DFT results

| crystal | system | functional | remark | result |
|---|---|---|---|---|
| model 2 of the HfO2/SiO2/Si(001) stack | Si atom (bonded to 1 F at 1.59 Å, 1 O at 1.63 Å and 2 Si at 2.32 to 2.33 Å; bonded to the added F; 0.6 Å into the Si from the Si/SiO2 interface at the channel's lower face) at a Si dangling bond (backed by two Si and one O) with added F (charge 0; at the Si/SiO2 interface at the channel's lower face) in a stack | PBEsol ΔSCF on HSE06 geometries | atoms' shifts narrowly missed their lab check; one small model of the interface; the frozen core made Si's shifts 12% too large in test molecules | core-level Si 2p binding-energy shift (relative to the same atom without the defect) 0.76 eV; initial-state part of the Si 2p shift (relative to the same atom without the defect) 0.61 eV; final-state (screening) part of the Si 2p shift (relative to the same atom without the defect) 0.15 eV |
| SiO2 on Si(110) | Si atom (bonded to 3 O at 1.58 to 1.62 Å and 1 Cl at 2.01 Å; bonded to the added Cl; 4.2 Å into the amorphous SiO2 from the interface) at a Si dangling bond (backed by three O) with added Cl (charge 0; 4.6 Å into the amorphous SiO2 from the interface) in a stack | r2SCAN ΔSCF on HSE06 geometries | atoms' shifts narrowly missed their lab check; one small model of the interface; the frozen core made Si's shifts 12% too large in test molecules; includes this model's interface dipole | core-level Si 2p binding-energy shift (relative to the mean line inside the Si without the defect) 3.77 eV |